Simulation summary

When orthorhombic Lu-Ni-In compound Lu2Ni2In (space group Cmmm) (averaged over orientations, single crystal with fully diffuse surfaces, with the a axis shorter than b) is calculated with r²SCAN with spin–orbit coupling + a Boltzmann size-effect model (remark: not checked against measurements; its bulk resistivity comes from a calculation that missed its lab check), the resistivity of a 5 nm wide square wire at 295 K is 57.5 μΩ·cm, the resistivity of a 10 nm wide square wire at 295 K is 38.3 μΩ·cm, the resistivity of a 20 nm wide square wire at 295 K is 28.7 μΩ·cm and the resistivity of a 50 nm wide square wire at 295 K is 23.3 μΩ·cm. We ran r²SCAN + a Boltzmann size-effect model on LuAlSi (space group Cmcm) ((100) top surface, current in that plane and perpendicular to [001], single crystal with fully diffuse surfaces) (remark: not checked against measurements; its bulk resistivity comes from a calculation that missed its lab check) and found that its resistivity of a 5 nm wide square wire at 295 K is 98.5 μΩ·cm, its resistivity of a 10 nm wide square wire at 295 K is 61.4 μΩ·cm and its resistivity of a 20 nm wide square wire at 295 K is 42.8 μΩ·cm. We ran r²SCAN + a Boltzmann size-effect model on CoPtO2 (space group R-3m) ((10-10) top surface, current in that plane and perpendicular to [-12-10], single crystal with fully diffuse surfaces) (remark: not checked against measurements; its bulk resistivity comes from a calculation that missed its lab check) and found that its resistivity of a 5 nm wide square wire at 295 K is 147000 μΩ·cm, its resistivity of a 10 nm wide square wire at 295 K is 75200 μΩ·cm and its resistivity of a 20 nm wide square wire at 295 K is 39600 μΩ·cm. We ran r²SCAN with spin–orbit coupling + a Boltzmann size-effect model on orthorhombic Ca-Ag compound CaAg2 (space group Imma) (averaged over orientations, single crystal with fully diffuse surfaces) (remark: not checked against measurements; its bulk resistivity comes from a calculation that missed its lab check) and found that its resistivity of a 5 nm wide square wire at 295 K is 40.2 μΩ·cm, its resistivity of a 10 nm wide square wire at 295 K is 24.2 μΩ·cm, its resistivity of a 20 nm wide square wire at 295 K is 16.0 μΩ·cm and its resistivity of a 50 nm wide square wire at 295 K is 11.0 μΩ·cm.